Calculated properties

When calcium gold germanide (CaAu$_2$Ge$_2$) (I4/mmm, #139) is calculated with r2SCAN, the ⟨V$_{Bader}$⟩(Ca) is 14.6 Å^3, the ⟨V$_{Bader}$⟩(Au) is 24.2 Å^3 and the ⟨V$_{Bader}$⟩(Ge) is 19.7 Å^3.

We ran r2SCAN on Y3Pd7Ge2 (I4/mmm) and found that its V/N is 18.4 A^3/atom.

When Ni$_3$Fe$_4$(PO$_4$)$_6$ (P-1, #2) is calculated with r²SCAN+U, the B/G is 1.96, the longitudinal acoustic velocity is 7.10 km/s, the transverse acoustic velocity is 3.91 km/s, the average speed of sound is 4.36 km/s, the Debye temperature is 585 K and the minimum lattice thermal conductivity is 1.7 W/mK.

When Pd$_2$Cu$_2$Au intermetallic (C2/m, #12) is calculated with r2SCAN, the ρλ product along the least favorable axis is 14.3 ×10⁻¹⁶ Ω m².

When the 121Sb Mössbauer spectrum of TlAg2SbCl6 (R-3) is calculated with r²SCAN+rVV10, the Sb isomer shift δ (vs. InSb) is -10.46 mm/s, the signed quadrupole coupling constant (QCC) of Sb is 0.01 mm/s, the EFG V$_{zz}$ (Sb) is -0.013 ×10²¹ V/m² and the quadrupole asymmetry parameter for antimony is 0.00.

When RbBeCmF$_6$ (P2$_1$/m, #11) is calculated with r2SCAN, the hull distance is 0.0 meV atom⁻¹, the cohesive energy is 5.29 eV per atom, the ρ$_{calc}$ is 5.74 g/cc, the total magnetization is 0.00 μB per formula unit and the formation energy per atom including spin-orbit coupling is -3.770 eV per atom.

We ran r2SCAN on Y$_3$Au$_2$Ga$_4$ intermetallic (C2/m, #12) and found that its calculated E$_g$ is 0.00 eV.

When CoSb2S2O4F12 (P-1) is calculated with HSE06, the calculated E$_g$ is 4.38 eV.

We ran r²SCAN+rVV10 on cubic tripotassium antimonide and found that its elastic shear modulus is 8.8 GPa, its E-modulus is 22.3 GPa, its Poisson's ratio ν is 0.27, its ρ$_{calc}$ is 2.70 g/cc, its B is 16.0 GPa and its universal anisotropy is 4.7. In experiments on it, the density is 2.59 g/cm³ (cubic, BiF3 type, X-ray density).

When orthorhombic FI3PdRb2 (Amm2, no. 38) is calculated with r²SCAN+rVV10, the avg. Bader charge (Rb) is 0.85 e, the avg. Bader charge (Pd) is 0.31 e, the avg. Bader charge (I) is -0.41 e and the avg. Bader charge (F) is -0.78 e.

We ran r2SCAN on Ca$_3$AgIn$_3$Sn$_2$ intermetallic (P-62m, #189) and found that its partial DOS of Ca 3d states at E$_F$ per eV and Ca atom is 0.16, its partial DOS of Ag 4d states at E$_F$ per eV and Ag atom is 0.040, its partial DOS of In 5s states at E$_F$ per eV and In atom is 0.076, its partial DOS of In 5p states at E$_F$ per eV and In atom is 0.20, its partial DOS of Sn 5s states at E$_F$ per eV and Sn atom is 0.028 and its partial DOS of Sn 5p states at E$_F$ per eV and Sn atom is 0.21.

When barium actinium manganese oxide (BaAcMnO$_4$) (I4mm, #107) is calculated with r²SCAN+U, the ω$_p$ is 1.96 eV, the v$_F$,rms is 4.19 ×10⁵ m/s, the product of electrical resistivity ρ and carrier mean free path λ is 58.7 ×10⁻¹⁶ Ω m², the minimum unscreened plasma frequency is 0.42 eV, the maximum plasma frequency is 2.38 eV and the ρλ product along the best axis is 40.0 ×10⁻¹⁶ Ω m².

We ran r²SCAN+rVV10 on bismuth rhodium chloride (BiRhCl$_6$) (C2, #5) and found that its m$_e$* (8° from [101]) is 0.97 m_0, its electron effective mass m$_e$* along the b direction is 2.8 m_0 and its m$_e$* (5° from [10−1]) is 6.0 m_0.

We ran r2SCAN on titanium ruthenium palladium antimonide (Ti$_2$RuPdSb$_2$) (I-42d, #122) and found that its avg. Bader charge (Ti) is 1.44 e, its avg. Bader charge (Ru) is -1.25 e, its avg. Bader charge (Pd) is -1.21 e and its avg. Bader charge (Sb) is -0.21 e.

We ran r2SCAN on CrNiRh$_2$ intermetallic (P4/mmm, #123) and found that its logarithmic derivative of the magnetic moment with respect to volume is 1.70 and its B is 204 GPa.

When barium calcium palladium oxide (BaCaPdO$_3$) (C2/m, #12) is calculated with r2SCAN, the first-neighbor distance r(Pd–O) is 2.00 Å, the first-neighbor distance r(Ca–O) is 2.38 Å and the first-neighbor distance r(Ba–O) is 2.52 Å.

We ran r²SCAN+rVV10 shifted to the HSE06 gap on Ba4Te3Br2 (C2/m) and found that its refractive index extrapolated to infinite wavelength is 2.06, its optical permittivity ε$_{opt}$ is 4.26, its n(589 nm) is 2.19, its long-wavelength birefringence is 0.083, its optical birefringence at 589 nm is 0.116 and its Abbe number (ν$_d$) is 10.

When RbSbOSe (Cc) is calculated with r²SCAN+rVV10, the valence-band separation E$_{v1}$ − E$_{v2}$ is 0.26 eV.

We ran r2SCAN on TiNb$_2$Mn$_3$ intermetallic (P4/mmm, #123) and found that its second-order elastic constant C$_{11}$ is 398 GPa, its second-order elastic constant C$_{12}$ is 106 GPa, its second-order elastic constant C$_{13}$ is 101 GPa, its second-order elastic constant C$_{33}$ is 395 GPa, its second-order elastic constant C$_{44}$ is 58.2 GPa and its second-order elastic constant C$_{66}$ is 67.0 GPa.

When cesium silver copper chloride (Cs$_2$AgCuCl$_4$) (Fddd, #70) is calculated with r²SCAN+rVV10, the avg. Bader charge (Cs) is 0.87 e, the avg. Bader charge (Ag) is 0.48 e, the avg. Bader charge (Cu) is 0.61 e and the avg. Bader charge (Cl) is -0.71 e.

We ran r2SCAN on barium gallium silicide (Ba$_5$Ga$_5$Si) (P-6m2, #187) and found that its interband ε$_2$ at 0.5 eV is 8.4, its interband ε$_2$ at 0.75 eV is 16, its interband ε$_2$ at 1 eV is 20, its interband ε$_2$ at 1.25 eV is 28, its interband ε$_2$ at 1.5 eV is 20 and its interband ε$_2$ at 2 eV is 20.

We ran r2SCAN on zirconium chromium gallium nitride (Zr$_2$Cr$_4$Ga$_3$N$_3$) (C2/c, #15) and found that its first-neighbor distance r(Cr–N) is 1.99 Å, its first-neighbor distance r(Zr–N) is 2.28 Å and its closest Ga–Ga contact distance is 2.59 Å.

When Na3Am2(BO3)3 (Amm2) is calculated with HSE06, the calculated direct gap E$_g$^dir is 3.13 eV.

When RaPb(SO$_4$)$_2$ (Pmc2$_1$, #26) is calculated with r²SCAN + spin-orbit coupling, the spin-orbit-induced spin splitting in the valence band is 9 meV, the SOC-induced conduction-band spin splitting is 3 meV and the CB spin-splitting coefficient α is 0.10 eV Å.

When scandium hafnium phosphide (Sc$_5$HfP$_6$) (C2/m, #12) is calculated with r2SCAN, the E$_f$ is -1.68 eV per atom.

We ran r²SCAN+rVV10 on C$_7$H$_6$ClNO (P2$_1$/c, #14) and found that its V/N is 10.2 A^3/atom.

We ran HSE06 on RbPuSbO$_6$ (Imma, #74) and found that its calculated E$_g$ is 2.37 eV.

When GeSb$_2$Se$_4$ (R3m, #160) is calculated with r²SCAN+rVV10, the EFG V$_{zz}$ (Ge) is -2.68 ×10²¹ V/m², the quadrupole asymmetry parameter for germanium is 0.00, the Ge quadrupolar coupling constant C$_Q$ (absolute value) is 12.7 MHz and the highest nuclear quadrupole resonance frequency of germanium is 2.11 MHz.

When cesium rubidium cadmium bromide (CsRb$_2$CdBr$_5$) (I4/mcm, #140) is calculated with r²SCAN+rVV10, the effective hole mass parallel to the ab plane is 6.4 m_0 and the hole mass parallel to the c-axis is 3.0 m_0.

When sodium zinc vanadium fluoride (NaZnVF$_6$) (P-31c, #163) is calculated with r²SCAN+U, the CBM effective mass is 16.00 m_0.

When Sc$_6$Ir$_5$ intermetallic (Immm, #71) is calculated with r2SCAN, the E$_f$ is -1.04 eV per atom.

We ran r²SCAN+U on Ba$_2$V$_5$O$_8$(PO$_4$)$_4$ (Cm, #8) and found that its ⟨V$_{Bader}$⟩(Ba) is 24.4 Å^3, its ⟨V$_{Bader}$⟩(V) is 7.3 Å^3, its ⟨V$_{Bader}$⟩(P) is 2.8 Å^3 and its ⟨V$_{Bader}$⟩(O) is 16.1 Å^3.